{"compound": "anatase TiO₂", "system": "substitutional Cr impurity at the Ti site (Cr_Ti), charge +2, spin 1, about Cs symmetry, nucleus: O with 1 Cr at 1.87 Å and 2 Ti at 2.00 to 2.01 Å, 1.87 Å from the atom with the most spin, mean of 2 alike", "method": "PBEsol on HSE06 geometries", "remark": "a lower, rearranged state exists; the ground state is unsure; not a gapped ground state in this method", "isotropic hyperfine interaction with the oxygen-17 nucleus [MHz]": -3.28, "axial component of the ¹⁷O hyperfine tensor, (A∥ − A_iso)/2 [MHz]": -6.88, "¹⁷O nuclear quadrupole coupling e²Qq/h [MHz]": -2.89, "net spin within the atom's Voronoi cell [electrons]": 0.118}
{"compound": "amorphous In-Ga oxide (In:Ga = 1:1)", "system": "Ga atom (bonded to 6 O at 1.90 to 2.17 Å), defect-free, quenched sample 5", "method": "r2SCAN", "remark": "such values missed their lab check; a learned potential made the glass", "⁷¹Ga quadrupole coupling C_Q (eQV_zz/h) [MHz]": 11.0, "quadrupolar asymmetry parameter η_Q": 0.78}
{"compound": "Mo(PhEt)2 adsorbed on Mo(111)", "system": "PhEt: ethylbenzene", "method": "rev-vdW-DF2", "remark": "this method missed its lab check on binding energies; an adsorbate's ring lies on the surface, and has nearly left its metal; some starts fell apart, so it may be short-lived", "harmonic Gibbs free energy of adsorption at 10 Pa and 200 °C [eV]": -1.36, "harmonic Gibbs free energy of adsorption at 10 Pa and 300 °C [eV]": -1.07, "harmonic Gibbs free energy of adsorption at 10 Pa and 400 °C [eV]": -0.78}
{"compound": "hexagonal BN", "system": "substitutional Si impurity at the B site next to a substitutional Al impurity at the B site (Si_B–Al_B), at the measured lattice, charge 0, spin 1/2, about C1 symmetry, nucleus: N with 2 B at 1.43 to 1.44 Å and 1 Si at 1.71 Å, 1.71 Å from the atom with the most spin", "method": "HSE06", "net p-electron spin within the atom's projector augmented-wave sphere [electrons]": 0.032}
{"compound": "α-cristobalite SiO₂ cut along the (101) plane and hydroxylated to 4.9 Q³ Si–OH groups per nm²", "system": "etch step (*O)3SiF + HF(g) → (*O)2SiF2 + *OH (HF breaking the Si-O back bond; biaxially strained by +4%), in-plane cell area of 1.76 nm²", "method": "HSE06-D3(BJ)//r2SCAN+rVV10 with a ωB97M-V cluster correction", "remark": "r2SCAN+rVV10 missed its lab check on barriers; a higher saddle may lie on the way", "reaction barrier measured from the adsorbed initial state [eV]": 1.68, "relative TS energy (separated reactants = 0) [eV]": 0.94, "reverse barrier height [eV]": 1.21}
{"compound": "a regular Zr-O bond near the interface of orthorhombic Hf0.5Zr0.5O2(100) on amorphous SiO2", "system": "0.6 Å into the orthorhombic Hf0.5Zr0.5O2 from interface 1, total charge 0, reaction: Zr-O + H2O → Zr-OH + H-O", "method": "HISS + transition-state theory with a kT/h prefactor", "remark": "one path at one site in one model; a route with other bond changes is lower; not checked against measurements", "log10 k_f (k_f in s⁻¹, ZPE-corrected) at 125 °C": 10.6, "log10 k_f (k_f in s⁻¹, ZPE-corrected) at 400 °C": 11.7, "log10 of the ZPE-corrected reverse rate constant in s⁻¹ at 125 °C": 4.3, "log10 of the ZPE-corrected reverse rate constant in s⁻¹ at 400 °C": 8.0}
{"compound": "amorphous In-Zn mixed oxide with a molar In-to-Zn ratio of 1:2", "system": "O atom (bonded to 3 In and 1 Zn; 3.95 Å from the defect) at interstitial H (charge +1; as a hydroxyl; nearest metals Zn at 2.5 Å, Zn at 2.5 Å, Zn at 2.7 Å, Zn at 2.7 Å and In at 2.8 Å)", "method": "r2SCAN", "remark": "not checked against measurements; a learned potential made the glass; without the cell's charged background, about 0.2 eV higher per unit of positive charge; with the core hole its sign may differ", "ΔE_B(O 1s, initial state) with respect to the pristine-film O average [eV]": 0.45, "initial-state chemical shift of the O 1s XPS binding energy from the same atom's defect-free value [eV]": 0.06}
{"compound": "hydroxylated α-Al2O3(0001), with 15.3 bridging OH per nm²", "system": "C atom (in C10H14IrO4; bonded to 3 H and C; C-C 1.50 Å; one of 2 alike) of the adsorbed product of the step O-H* + Ir(acac)3 → O-Ir(acac)2* + Hacac, coverage 0.73 per nm²", "method": "r2SCAN+rVV10", "remark": "the product may have lower forms", "shortest C–H bond length [Å]": 1.09, "maximum C–H bond length [Å]": 1.10, "height h above the top non-H atom of the adsorbate-free slab [Å]": 3.3}
{"compound": "bare β-Mo₂N(001)", "system": "ordered monolayer of the carboxylic acid C19H38O2 (R-COOH → RCOO* + ½ H2, R = octadecyl), 5.54 molecules per square nanometre, with 1 in the computational cell", "method": "r2SCAN+rVV10 on rev-vdW-DF2 geometries", "remark": "not checked against measurements; r2SCAN+rVV10's magnetism here may be an artefact; the uncoated surface has a lower, rebuilt form", "reaction energy per molecule relative to the uncoated surface and gas-phase molecules (negative = favorable) [eV]": -4.05}
{"compound": "Al(CH3CH(CH2)CH3) adsorbed on Al/Cu-terminated θ-CuAl2(101)", "method": "r2SCAN+rVV10//rev-vdW-DF2", "remark": "the same calculation in rev-vdW-DF2 missed its lab check", "formation energy relative to Al(s), CH₄(g) and H₂(g) [eV]": 2.17}
{"compound": "gaseous MoOCl(NEt2)", "system": "name: chloro(diethylamido)oxomolybdenum", "method": "G0W0@ωB97X-D3(BJ)//ωB97X-D3(BJ)", "remark": "not checked against measurements; a ground state's spin is unsure", "IE of occupied level 25, numbered from the top with degenerate levels merged [eV]": 19.9, "IE of occupied level 26, numbered from the top with degenerate levels merged [eV]": 20.7, "IE of occupied level 27, numbered from the top with degenerate levels merged [eV]": 23.4, "IE of occupied level 28, numbered from the top with degenerate levels merged [eV]": 23.8, "IE of occupied level 29, numbered from the top with degenerate levels merged [eV]": 25.0, "IE of occupied level 30, numbered from the top with degenerate levels merged [eV]": 27.6}
{"compound": "reaction Al(CH₃CH(CH₂)CH₃)2(CH₂CHCH₂)* → Al(CH₃CH(CH₂)CH₃)(CH₂CHCH₂)* + CH₃CH(CH₂)CH₃* on Al-terminated NiAl(100)", "method": "r2SCAN+rVV10//rev-vdW-DF2", "remark": "the same calculation in rev-vdW-DF2 missed its lab check", "transition-state energy relative to the adsorbed reactant [eV]": 0.53, "saddle-point energy with respect to the gaseous reactant [eV]": -2.72}
{"compound": "reaction Hf(NH2)CpCl3* → Hf(HCl)Cp(NH)Cl2* on Hf/N-terminated HfN(100)", "method": "harmonic transition-state theory on rev-vdW-DF2", "remark": "this method missed its lab check on barriers; an adsorbate's ring lies on the surface, and has nearly left its metal; the path's real top is probably higher; probably too high; only an estimate, as no saddle converged", "lg(k_rev/s⁻¹) at 300 °C": 5.5}
{"compound": "MoCl5 adsorbed on aminated monoclinic HfO2(001), with 3.8 bridging NH2 and 3.8 bridging OH per nm²", "system": "coverage 0.95 per nm², intact", "method": "r2SCAN+rVV10", "remark": "partly dissociated, with a bond stretched by over 18%; the surface is metastable, as it has a lower form", "distortion energy of the surface on adsorption [eV]": 2.22, "adsorbate deformation energy [eV]": 3.37, "interaction energy of adsorbate and substrate frozen in their adsorbed geometries [eV]": -7.56, "nonlocal dispersion contribution to the adsorption energy [eV]": -0.74, "change in zero-point vibrational energy on adsorption [eV]": 0.04, "highest normal-mode wavenumber of the adsorbate in the harmonic approximation [1/cm]": 420}
{"compound": "bare GaAs(110) surface", "system": "reaction Sb(CH3)3(g) → Sb(CH3)2* + CH3* (dissociative adsorption; Sb(CH3)2 goes to the As atom and CH3 to the Ga atom) at two top atoms that face each other across a trough (bare Ga and bare As), surface supercell of 1.35 nm²", "method": "r2SCAN+rVV10", "Bader atomic charge Q(Ga) of the reacting atom in the transition-state structure [e]": 0.84, "Bader atomic charge Q(As) of the reacting atom in the transition-state structure [e]": -0.71, "Bader atomic charge Q(Sb) of the reacting atom in the transition-state structure [e]": 1.08, "Bader atomic charge Q(C) of the reacting atom in the transition-state structure [e]": -0.46}
{"compound": "non-crystalline InGaZnO₄", "system": "O atom (neighbours Ga at 1.81 Å (which has 4 O), In at 2.17 Å (5 O), In at 2.21 Å (6 O); 3.6 Å from the defect) at an O vacancy with one H 4.1 Å away (charge 0; as H on metal; the missing O was bonded to 2 In, 1 Ga and 1 Zn; the metals nearest to the vacant site are In at 1.9 Å, In at 2.1 Å, Zn at 2.2 Å, Ga at 3.3 Å and Ga at 3.4 Å)", "method": "r2SCAN", "remark": "not checked against measurements; a learned potential made the glass; it may ionize in a larger cell; this form is never the stable one in HSE06", "contact hyperfine parameter for O-17 [MHz]": -61.2, "smallest-magnitude ¹⁷O A-tensor principal component [MHz]": -50.4, "intermediate-magnitude principal value of the ¹⁷O hyperfine tensor [MHz]": -50.6, "¹⁷O HFC tensor principal value of greatest magnitude [MHz]": -82.7}
{"compound": "F/2H-MoS₂ (adatom on a free-standing monolayer, ε_xx = ε_yy = +4%)", "method": "HSE06", "remark": "such sites, shapes and spins missed their lab check", "Δz of F above the outermost atomic plane (q = -1) [Å]": 1.61, "Bader partial charge on the F atom, cell charge -1 [e]": -0.75}
{"compound": "HfZrO₄", "space_group": "P-1, No. 2", "system": "substitutional Li impurity at the Hf site (Li_Hf), alloy with ordered site occupancies", "method": "DD-RSH-CAM", "remark": "a further charge may be stable", "maximum stable charge state [e]": 1, "lowest stable net charge [e]": -3}
{"compound": "SiH₂Cl₂/Mo₃Si(110) (Si termination, N(CH₃)₂ precoverage 3.7 nm⁻²)", "system": "A = 1.35 nm²", "method": "r2SCAN+rVV10//rev-vdW-DF2", "remark": "the same calculation in rev-vdW-DF2 missed its lab check on clean surfaces; the layer rearranges into a higher form than its reference, and a lower one may exist; an adsorbed state may be short-lived; the search may have missed a lower arrangement of the layer", "change in adsorbate binding energy from the clean surface (positive = weakened, negative = strengthened) [eV]": 0.23}
{"compound": "β-Si₃N₄(0001) with 6.0 Si-H and 6.0 NH per nm²", "system": "etch step (*N)2(*NH)SiH + HCl(g) → (*N)(*NH)SiHCl + *NH (HCl breaking the Si-N back bond (to *N)), in-plane cell area of 1.50 nm²", "method": "transition-state theory on HSE06-D3(BJ)//r2SCAN+rVV10 with a CCSD(T) cluster correction", "remark": "r2SCAN+rVV10 missed its lab check on barriers", "log10 of the reaction rate per free site in s⁻¹ from the gas phase at 1 Torr and 25 °C": -17.7, "log10 of the reaction rate per free site in s⁻¹ from the gas phase at 1 Torr and 250 °C": -9.1, "log10 of the reaction rate per free site in s⁻¹ from the gas phase at 1 Torr and 600 °C": -4.4, "log₁₀[k(25 °C)/s⁻¹] for reaction from the adsorbed complex": -12.1, "log₁₀[k(250 °C)/s⁻¹] for reaction from the adsorbed complex": -1.8, "log₁₀[k(600 °C)/s⁻¹] for reaction from the adsorbed complex": 3.7}
{"compound": "amorphous In-Ga-Zn oxide (In:Ga:Zn = 2:1:2)", "system": "O atom (bonded to 1 In and 3 Zn at 1.95 to 2.23 Å), defect-free, quenched sample 5", "method": "HSE06 on r2SCAN geometries", "remark": "such values missed their lab check; a learned potential made the glass", "electric quadrupole coupling constant C_Q of the O-17 nucleus [MHz]": 3.11}
{"compound": "TiAl3", "space_group": "I4/mmm", "system": "Rh migration by the vacancy mechanism, starting from Rh on Al's site and a vacancy of Al, whose lowest pair has Rh moved to Ti's site", "method": "RPBE on r2SCAN geometries", "remark": "not checked against measurements; the host rearranges differently round the pair and the lone vacancy", "binding energy of the solute–vacancy pair (positive values mean binding) [eV]": 0.53}
{"compound": "Ga-site vacancy close to the interface of SiO₂ on the polar Al₀.₂₅Ga₀.₇₅N faces", "system": "IF 1, metal-face (0001) Al₀.₂₅Ga₀.₇₅N against SiO₂, depth 3.2 Å in Al₀.₂₅Ga₀.₇₅N, NN: 4 N", "method": "HSE06", "remark": "one site in one model; a broken-symmetry spin state", "net spin magnetic moment in charge state +1 [μ_B]": 0.00, "minimum nitrogen–nitrogen separation across the vacancy in the +1 charge state [Å]": 3.60, "max. Hirshfeld spin per atom (N, q = +1) [μ_B]": 0.78}
{"compound": "zinc-blende ZnSe", "space_group": "F-43m", "system": "Li on Zn's site next to a vacancy of Zn, charge -1, atom: Zn with 3 Se at 2.37 to 2.40 Å, 4.4 Å from the defect", "method": "r2SCAN", "net Bader charge on Zn in the ground state [e]": 0.77, "Δq_Bader(Zn) relative to the pristine bulk [e]": -0.03}